Simulation summary

With rev-vdW-DF2, we obtain for the elementary step Si3H8* → SiH3SiH2SiH2* + H* on CoSi2(111) (Si termination) with acac pre-adsorbed at 3.4 per nm² (1.49 nm² cell, acac: acetylacetonate) (remark: this method missed its lab check on clean surfaces' barriers; the layer has a lower arrangement that the search missed; the clean surface's cell may differ in width; the clean surface's value is doubtful; it binds differently on the clean surface) a change in transition-state energy from the clean surface, with both energies relative to the gas of 1.23 eV.